When rhombohedral Bi₃SbTe₂Se₄ (R3m) is calculated with r2SCAN+rVV10, the formation energy from the elements is -0.3 eV per atom.
When Mg7H12F2 (Cm) is calculated with r²SCAN, the formation energy from the elements is -0.7 eV per atom.
When LiSbS2 (R-3m) is calculated with r²SCAN, the formation energy from the elements is -0.7 eV per atom.
We ran r2SCAN+rVV10 on MgIn2S4 (Imma) and found that its formation energy from the elements is -1.1 eV per atom.